DFT results

According to HSE06+SOC, p-type transport in B2 O5 Pb2 (space group P1) has a Seebeck coefficient at 900 K (doping 1e+18 per cm³) of 747 μV/K, a Seebeck coefficient at 900 K (doping 1e+19 per cm³) of 548 μV/K, a Seebeck coefficient at 900 K (doping 1e+20 per cm³) of 350 μV/K and a Seebeck coefficient at 900 K (doping 1e+21 per cm³) of 149 μV/K.
At the r2SCAN+rVV10 level, O9 Sb2 Si3 (space group P6₃/m) (at a temperature of 300 K) shows a lattice thermal conductivity (a) of 2.8 W/(m K), a lattice thermal conductivity (b) of 2.8 W/(m K) and a lattice thermal conductivity (c) of 2.0 W/(m K).
According to r2SCAN, O3 Rb1 Re1 S1 (space group P2₁/c) (remark: has imaginary modes) has an electronic permittivity of 2.88, a refractive index of 1.70, a birefringence of 0.105, a reflectance below the gap of 0.067, an electronic polarisability of 12.1 Å³ per formula unit and a highest polar longitudinal frequency of 986 cm-1.
According to r2SCAN+U and HSE06, Cr1 Mn1 O6 Y2 (space group P2₁/c) has a strongest infrared line of 385 cm-1, a strongest infrared line's intensity of 1419 km/mol, a total infrared intensity of 9076 km/mol and a highest polar longitudinal frequency of 738 cm-1.
At the r2SCAN level, K1 O8 Pr1 S2 (space group P-1) shows a static dielectric constant of 8.
According to HSE06+SOC, electrons in the conduction band of As2 Cu1 Ga3 Te2 (space group P-4m2) has a Seebeck coefficient at 300 K (doping 1e+18 per cm³) of -309 μV/K, a Seebeck coefficient at 300 K (doping 1e+19 per cm³) of -153 μV/K and a Seebeck coefficient at 300 K (doping 1e+20 per cm³) of -53 μV/K.
At the r2SCAN+SOC level, p-type transport in O1 P1 Y1 Zn1 (space group R-3m) shows a Seebeck coefficient at 300 K (doping 1e+18 per cm³) of 519 μV/K, a Seebeck coefficient at 300 K (doping 1e+19 per cm³) of 325 μV/K, a Seebeck coefficient at 300 K (doping 1e+20 per cm³) of 147 μV/K and a Seebeck coefficient at 300 K (doping 1e+21 per cm³) of 23 μV/K.
According to HSE06+SOC, p-type transport in Au2 Ba1 F8 (space group I-4) (remark: The holes are so heavy that they may hop rather than move in bands, which the calculation assumes) has a Seebeck coefficient at 900 K (doping 1e+18 per cm³) of 855 μV/K, a Seebeck coefficient at 900 K (doping 1e+19 per cm³) of 657 μV/K, a Seebeck coefficient at 900 K (doping 1e+20 per cm³) of 458 μV/K and a Seebeck coefficient at 900 K (doping 1e+21 per cm³) of 259 μV/K.
At the r2SCAN level, Li1 O5 Te1 V1 (space group P2₁2₁2₁) (remark: signs depend on the cell's orientation) shows a piezoelectric strain coefficient (d14) of -24.5 pC/N, a piezoelectric strain coefficient (d25) of -7.2 pC/N and a piezoelectric strain coefficient (d36) of -16.4 pC/N.
According to r2SCAN, AgAuAl2O4 (space group P-6m2) has a volume of 11 Å³/atom.
At the HSE06+SOC level, Cd1 Hg1 S2 (space group Pmn2₁) shows a undoped conductivity over relaxation time (a, 900 K) of 0.0027 ×10¹⁸ per Ω m s, a undoped conductivity over relaxation time (b, 900 K) of 0.0025 ×10¹⁸ per Ω m s and a undoped conductivity over relaxation time (c, 900 K) of 0.0027 ×10¹⁸ per Ω m s.
According to r2SCAN+SOC, electrons in the conduction band of Cu2 Ga1 In1 S4 (space group I-42m) (remark: The undoped crystal's own electrons and holes change the coefficient by 10 μV/K or more up to 10¹⁸ per cm³ at 900 K, and the second set's often at heavier doping and lower temperature too. Those values hang on the gap, and on giving electrons and holes the same relaxation time. r2SCAN usually makes a gap too narrow. HSE06 gives these bands a gap of 1.42 eV) has a Seebeck coefficient at 300 K (doping 1e+18 per cm³) of -244 μV/K, a Seebeck coefficient at 300 K (doping 1e+19 per cm³) of -91 μV/K and a Seebeck coefficient at 300 K (doping 1e+20 per cm³) of -29 μV/K.
According to r2SCAN, sulvanite-type Cu₃VSe₄ has a mean on site force constant (Cu) of 92 N/m, a mean on site force constant (V) of 295 N/m and a mean on site force constant (Se) of 155 N/m.
According to r2SCAN+SOC, electrons in the conduction band of delafossite AgScO₂ (space group R-3m) has a highest power factor over relaxation time (with a coefficient of at least 100 microvolt per K, 600 K) of 13 ×10¹⁰ W/(m K² s).
According to r2SCAN, Cu1 Nd3 S7 Si1 (space group P6₃) (at a temperature of 600 K) has a lattice thermal conductivity within one 100 nm grain (a) of 0.95 W/(m K), a lattice thermal conductivity within one 100 nm grain (b) of 0.95 W/(m K) and a lattice thermal conductivity within one 100 nm grain (c) of 1.3 W/(m K).
According to r2SCAN+SOC, electrons in the conduction band of Ba3 S5 Ti1 (space group I4/mcm) has a highest power factor over relaxation time (300 K) of 10 ×10¹⁰ W/(m K² s), a highest power factor over relaxation time (600 K) of 14 ×10¹⁰ W/(m K² s) and a highest power factor over relaxation time (900 K) of 14 ×10¹⁰ W/(m K² s).
According to r2SCAN, Al5 C3 N1 (space group P6₃/mmc) has an electron Frohlich coupling of 0.771, an electron polaron binding of 65 meV, an electron polaron mass of 0.42 m_e and a mean longitudinal polar phonon of 83 meV.
At the r2SCAN level, Ca4 O9 P2 (space group P2₁) shows a largest Pockels coefficient of 0.62 pm/V, a largest n3r of 2.96 pm/V and a largest n3r over the permittivity along the field of 0.27 pm/V.
According to r2SCAN, Ag1 O7 P2 Sc1 (space group P2₁/c) (at a temperature of 300 K) has a lattice thermal conductivity (a) of 0.98 W/(m K), a lattice thermal conductivity (b) of 0.92 W/(m K) and a lattice thermal conductivity (c) of 1.2 W/(m K).
At the r2SCAN level, F1 La1 Se1 (space group P-6m2) (at a temperature of 600 K) shows a lattice thermal conductivity within one 100 nm grain (a) of 2.8 W/(m K), a lattice thermal conductivity within one 100 nm grain (b) of 2.8 W/(m K) and a lattice thermal conductivity within one 100 nm grain (c) of 2.6 W/(m K).
According to r2SCAN+SOC, holes in BaSrCu2Se2F2 (space group P4mm) has a Seebeck coefficient at 300 K (doping 1e+18 per cm³) of 577 μV/K, a Seebeck coefficient at 300 K (doping 1e+19 per cm³) of 380 μV/K, a Seebeck coefficient at 300 K (doping 1e+20 per cm³) of 198 μV/K and a Seebeck coefficient at 300 K (doping 1e+21 per cm³) of 66 μV/K.
At the r2SCAN+rVV10 level, Ag3 Nb1 S4 (space group P-43m) shows a calculated band gap of 1.8 eV.
At the r2SCAN+SOC level, Ag2 O6 Te1 Zn2 (space group C2/m) (remark: The undoped crystal's own electrons and holes change the coefficient by 10 μV/K or more up to 10¹⁸ per cm³ at 900 K, and the second set's often at heavier doping and lower temperature too. Those values hang on the gap, and on giving electrons and holes the same relaxation time. r2SCAN usually makes a gap too narrow. HSE06 gives these bands a gap of 2.12 eV) shows a undoped carriers of each sign (600 K) of 2.1e+15 per cm³ and a undoped carriers of each sign (900 K) of 1.4e+17 per cm³.
At the r2SCAN level, Zr2Pt2GaSb (space group I-42d) shows a mean on site force constant (Zr) of 200 N/m, a mean on site force constant (Pt) of 183 N/m, a mean on site force constant (Ga) of 108 N/m and a mean on site force constant (Sb) of 173 N/m.